Calculated properties

crystal & system & functional & result \\
\hline
gaseous ReO2F3⁻ & doublet, anion of: trifluorodioxorhenium & ωB97X-D3(BJ) & Hirshfeld atomic spin population of each F 0.05 \\
gaseous CHF2I⁻ & doublet, in loosely held pieces, anion of: difluoroiodomethane & ωB97X-D3(BJ) & Hirshfeld atomic spin population of each F 0.11; Hirshfeld spin density on I 0.01 \\
gaseous TaF3Cl2⁺ & doublet, cation of: dichlorotrifluorotantalum & ωB97X-D3(BJ) & Hirshfeld atomic spin population of each F 0.00; lowest Hirshfeld spin population among the chlorine atoms 0.48; maximum Hirshfeld N$_α$ − N$_β$ on one Cl atom 0.52 \\